Simulation summary

At the transition-state theory on rev-vdW-DF2//r²SCAN+rVV10 (no better than guessing on published processes) level, the initial uptake of bis(ethylcyclopentadienyl)ruthenium after the inhibitor butylamine (100 Pa; a layer with a one-molecule gap in each cell wherever it stays) on uncovered Ru(0001) compared with a SiOCH surrogate, methylated amorphous SiO2 carrying 2.8 Si-bound CH3 and 1.4 OH per nm² (10 Pa precursor partial pressure) (remark: this method missed its lab check on sticking probabilities; first steps on ideal surfaces, not a film's selectivity; one patch of a glass that a learned potential made; the limits are for a further step that takes 1 s or no time; the slab may have a lower form; this approach missed its lab check on selectivity; uptake on Ru(0001) may be too high; uptake on SiOCH may be too high) shows a lower limit of log10 of the uptake rate on Ru(0001) over that on SiOCH (150 °C) of 19.1 and a upper limit of log10 of the uptake rate on Ru(0001) over that on SiOCH (150 °C) of 22.0.
According to rev-vdW-DF2//r²SCAN+rVV10, the reaction [C5H7O2]* + HfCp(NMe2)3 → NMe2* + [C5H7O2]Hf(C5H5)(NMe2)2 (HfCp(NMe2)3 = (cyclopentadienyl)tris(dimethylamido)hafnium) at a full inhibitor layer of acetylacetone (enol) (bound by Hacac + NH2* → C5H7O2* + NH3; 3.4 per nm²) on a-Si3N4 with 4.3 NH2/nm² and 4.3 NH/nm² (cell footprint 1.16 nm²) (remark: not checked against measurements; a structure isn't fully relaxed; from a constrained structure, not a true saddle; its edge-sharing tetrahedra may be unusually reactive; one patch of a glass that a learned potential made; other bonds change too; the slab has a lower form) has a transition-state energy (relative to the separated reactants) of 4.76 eV and an activation barrier (from the adsorbed state) of 5.32 eV.
According to HSE06 ΔSCF on r²SCAN+rVV10 geometries, a Cl atom (bonded to Si; Cl-Si 2.08 Å) of intact adsorbed SiMeCl3 on a-Al2O3 functionalized with OH at 7.2 groups/nm² (coverage 0.90 × 10¹⁴ cm⁻²) (remark: its lab check passed, but had no case like this; one small patch, and a learned potential made the glass; the surface is metastable, as it has a lower form; at best metastable, as a reacted form is lower; a bond of the surface opens) has a core-level Cl 2p3/2 binding energy (from the vacuum level of the adsorbate-free surface, calibrated to one measured line) of 204.53 eV.
According to r²SCAN+rVV10, the reaction B2H6(g) → BH3* + BH3(g) (dissociative adsorption; one BH3 stays on the Ga atom) at the two atoms of one dimer (bare Si and bare Ga) on Si(001)-(2×1):H surface, apart from the reacting sites (cell cross-section 2.36 nm² parallel to the surface) (remark: not checked against measurements) has an adsorption energy before reaction (negative if bound) of -0.37 eV and a reaction energy (from the separated reactants to the separated products) of 0.38 eV.
According to ωB97M-V//ωB97X-D3(BJ), gaseous Ru(O)H (name: hydridooxoruthenium) has a ground-state spin multiplicity of 4.
At the B2GP-PLYP-D3(BJ)//ωB97X-D3(BJ) level, the electron-impact fragmentation of CH3CF2 gas into the cation CH3CF⁺ and the atomic anion F⁻ (parent molecule: 1,1-difluoroethyl radical) (remark: not checked against measurements) shows a thermochemical threshold energy at 0 K of 10.17 eV.
At the PBE0-D3(BJ)//ωB97X-D3(BJ) level, the gas-phase dissociative electron attachment e⁻ + triaz → (CH3)2CHNNN + iPr⁻ (parent molecule: the neutral radical of the 1,3-diisopropyltriazenido ligand) (remark: not checked against measurements) shows a thermochemical threshold energy at 0 K of 1.08 eV.
According to transition-state theory on ωB97M-V//r²SCAN+rVV10, the reaction O-H* + Si3H8 → O-SiH(SiH3)2* + H2 on methylated amorphous SiO2 with 2.8 Si-CH3/nm² and 1.4 OH/nm² (model of SiOCH) (10 Pa gas pressure, 1.45 nm² cell) (remark: r2SCAN+rVV10 missed its lab check on sticking probabilities; one patch of a glass that a learned potential made; the slab may have a lower form) has a Arrhenius activation energy of the reaction from the adsorbed state (250 °C) of 1.63 eV, a log10 of the rate constant of the reaction from the adsorbed state in s⁻¹ (250 °C) of -3.7, a log10 of the reverse rate constant in s⁻¹ (250 °C) of -11.2 and a log10 of the reaction probability per collision (250 °C) of -16.0.